Computed values

Within harmonic transition-state theory on RPBE//rev-vdW-DF2, loss of one F atom from adsorbed SiClF to the surface, forming SiCl* and F*, on Si-terminated Mo<sub>5</sub>Si<sub>3</sub>(110) is found to have a log10 of the forward rate constant in s⁻¹ at 200 °C of 2.7, a log10 of the forward rate constant in s⁻¹ at 300 °C of 4.4, a log10 of the forward rate constant in s⁻¹ at 400 °C of 5.5 and a log₁₀(k_−1/s⁻¹), reverse step, per site with θ = 1 for each reacting adsorbate, T = 300 °C of 7.3.
Within harmonic transition-state theory on optB88-vdW//rev-vdW-DF2, the elementary step MoOCl<sub>4</sub>* + SiI<sub>3</sub>* → MoOCl<sub>3</sub>* + SiClI<sub>3</sub>* on Si-terminated tetragonal MoSi<sub>2</sub>(112) (remark: the same calculation in rev-vdW-DF2 missed its lab check on barriers; the surface itself rearranges; a much lower path may exist) is found to have a lg(k<sub>f</sub>/s⁻¹) at 200 °C, site-normalised, unit coverages of -3.9, a lg(k<sub>f</sub>/s⁻¹) at 300 °C, site-normalised, unit coverages of -1.0 and a lg(k<sub>f</sub>/s⁻¹) at 400 °C, site-normalised, unit coverages of 1.0.
the reaction Cu(hfac)* + H* → Cu* + Hhfac* on Al-terminated θ-CuAl2(001) (Hhfac: hexafluoroacetylacetone (enol), hfac: hexafluoroacetylacetonate) was studied in harmonic transition-state theory on RPBE//rev-vdW-DF2 (remark: a lower path, on which other bonds change too, may exist), where its lg(k<sub>f</sub>/s⁻¹) at 200 °C, site-normalised, unit coverages equals -2.7, its lg(k<sub>f</sub>/s⁻¹) at 300 °C, site-normalised, unit coverages equals 0.0 and its lg(k<sub>f</sub>/s⁻¹) at 400 °C, site-normalised, unit coverages equals 2.0.
SiF<sub>3</sub>(a) → SiF<sub>2</sub>(a) + F(a) on the Mo(321) facet was studied in harmonic transition-state theory on rev-vdW-DF2 (remark: this method missed its lab check on barriers), where its log10 of the forward rate constant in s⁻¹ at 200 °C equals 10.9, its log10 of the forward rate constant in s⁻¹ at 300 °C equals 11.3, its log10 of the forward rate constant in s⁻¹ at 400 °C equals 11.6 and its log₁₀(k_−1/s⁻¹), reverse step, per site with θ = 1 for each reacting adsorbate, T = 300 °C equals 5.1.